Q: What does RPBE//rev-vdW-DF2 give for the reaction Mo(cyclo[C(CHCH3)CHCHCHCHCH])(PhEt)* → Mo(PhEt)* + cyclo[C(CHCH3)CHCHCHCHCH]* on Mo(111) (PhEt: ethylbenzene) (remark: this method puts whole depositions too far uphill)?
A: The ΔrE for separately adsorbed species is -0.88 eV.

Task: estimate the RPBE//rev-vdW-DF2 result for the dissociation of adsorbed SiH3SiHSiH3 into adsorbed SiH3SiH and SiH3 on the Si-terminated TaSi2(10-12) surface (remark: not checked against measurements; an adsorbate has partly split).
Answer: ΔrE for separately adsorbed species -0.67 eV